Calculated properties

formula & system & theory & remark & core-level Ir 4f7/2 binding energy (from the Fermi level, calibrated to one measured line) [eV] & core-level Ir 4f7/2 binding-energy shift (relative to the substrate's own line) [eV] \\
\hline
Ir(111) with one fcc-bound O atom per four top-layer Ir atoms (2×2 periodicity) & surface Ir atom (bonded to 9 Ir, and to C of the adsorbate; 1.1 Å below the adsorbate-free surface's top heavy atom) beside reacted COS (split into CO (on Ir) and S (on Ir)), at a coverage of 0.98/nm² & RPBE ΔSCF on r2SCAN+rVV10 geometries & its lab check passed, but had no case like this; other products may be lower & 60.90 & 0.09 \\